{"formula": "V3Be on amorphous HfO2", "xc": "r2SCAN", "remark": "a learned potential made the glass", "vacuum WF of the gate electrode with the dielectric removed [eV]": 3.870, "work per unit area to separate the interface without relaxation [J/m²]": 3.419}
{"formula": "Sb3Tc on amorphous Al2O3", "xc": "r2SCAN", "remark": "a learned potential made the glass", "vacuum WF of the gate electrode with the dielectric removed [eV]": 4.431, "work per unit area to separate the interface without relaxation [J/m²]": 0.244}
{"formula": "interface between crystalline ZrC and a-HfO2, with 2 interfacial O atoms per nm²", "xc": "r2SCAN", "remark": "a learned potential made the glass", "vacuum WF of the gate electrode with the dielectric removed [eV]": 4.520, "work per unit area to separate the interface without relaxation [J/m²]": 3.404}
{"formula": "interface between crystalline Ti3Al and a-Al2O3", "xc": "r2SCAN", "remark": "a learned potential made the glass", "vacuum WF of the gate electrode with the dielectric removed [eV]": 3.959, "work per unit area to separate the interface without relaxation [J/m²]": 3.202}
{"formula": "interface between crystalline NbZrC2 and a-ZrO2, with 4.5 interfacial O atoms per nm²", "xc": "r2SCAN", "remark": "a learned potential made the glass", "vacuum WF of the gate electrode with the dielectric removed [eV]": 4.770}
{"formula": "crystalline WZrC2 on amorphous HfO2", "xc": "r2SCAN", "remark": "a learned potential made the glass", "vacuum WF of the gate electrode with the dielectric removed [eV]": 3.334, "work per unit area to separate the interface without relaxation [J/m²]": 1.808}
{"formula": "interface between Zn3W and a-Al2O3", "xc": "r2SCAN", "remark": "a learned potential made the glass", "vacuum WF of the gate electrode with the dielectric removed [eV]": 4.089, "work per unit area to separate the interface without relaxation [J/m²]": 0.967}
{"formula": "interface between Al3Os and a-ZrO2", "xc": "r2SCAN", "remark": "a learned potential made the glass", "vacuum WF of the gate electrode with the dielectric removed [eV]": 4.093, "work per unit area to separate the interface without relaxation [J/m²]": 2.393}
{"formula": "interface between Mo3Cr and a-ZrO2", "xc": "r2SCAN", "remark": "a learned potential made the glass", "vacuum WF of the gate electrode with the dielectric removed [eV]": 4.120, "work per unit area to separate the interface without relaxation [J/m²]": 2.947}
{"formula": "interface between largely disordered PtZr and a-HfO2, with 4.5 interfacial O atoms per nm²", "xc": "r2SCAN", "remark": "a learned potential made the glass", "vacuum WF of the gate electrode with the dielectric removed [eV]": 3.921}
{"formula": "crystalline Re on amorphous HfO2 with 7 O/nm² between them", "xc": "r2SCAN", "remark": "a learned potential made the glass", "vacuum WF of the gate electrode with the dielectric removed [eV]": 5.701, "work per unit area to separate the interface without relaxation [J/m²]": 1.632}
{"formula": "interface between largely disordered La and a-Al2O3, with 7 interfacial O atoms per nm²", "xc": "r2SCAN", "remark": "a learned potential made the glass", "vacuum WF of the gate electrode with the dielectric removed [eV]": 2.698}
{"formula": "interface between Co3Ni and a-HfO2", "xc": "r2SCAN", "remark": "a learned potential made the glass", "vacuum WF of the gate electrode with the dielectric removed [eV]": 4.350, "work per unit area to separate the interface without relaxation [J/m²]": 2.008}
{"formula": "interface between Ir3Lu and a-HfO2", "xc": "r2SCAN", "remark": "a learned potential made the glass", "vacuum WF of the gate electrode with the dielectric removed [eV]": 3.367, "work per unit area to separate the interface without relaxation [J/m²]": 3.387}
{"formula": "interface between Sr and a-HfO2", "xc": "r2SCAN", "remark": "a learned potential made the glass", "vacuum WF of the gate electrode with the dielectric removed [eV]": 2.540}
{"formula": "Ti3Rh on amorphous ZrO2", "xc": "r2SCAN", "remark": "a learned potential made the glass", "vacuum WF of the gate electrode with the dielectric removed [eV]": 3.612, "work per unit area to separate the interface without relaxation [J/m²]": 4.161}